First-principles data

Within PET-MAD-S 1.6 (machine-learned potential), ordered Al<sub>0.25</sub>In<sub>0.75</sub>N (space group P3m1) (remark: doubtful: the cell and its end members may not have kept one structure) is found to have an energy of mixing ΔE<sub>mix</sub> (reference states: AlN and InN, both in space group P63mc) of 91.34 meV atom⁻¹. Within GGA-PBEsol, ordered Al<sub>0.5</sub>In<sub>0.5</sub>N (space group Pmc2<sub>1</sub>) is found to have an energy of mixing ΔE<sub>mix</sub> (reference states: AlN and InN, both in space group P63mc) of 34.17 meV atom⁻¹.